First-principles data

| Crystal | Symmetry | Case | Method | Result |
|---|---|---|---|---|
| Nb₄TiC₃ | P6₃/mmc | under 8 GPa pressure | PBEsol | DOS within ~0.4 eV of EF 0.657 states/eV per atom |
| ordered Hf₀.₅Zr₀.₅S₁.₂₅Te₀.₇₅ | Pm | - | MS-PBEl | DOS within ~0.4 eV of EF 0.150 states/eV per atom |
| Pd₃NiAu₂ | P4/mmm | FM | BLYP | DOS within ~0.4 eV of EF 0.929 states/eV per atom; near-EF spin polarization -40.48 %; maximum site-projected spin moment 0.844 μ_B |
| MgGeSe₃ | Pnma | - | LDA | DOS within ~0.4 eV of EF 0.384 states/eV per atom |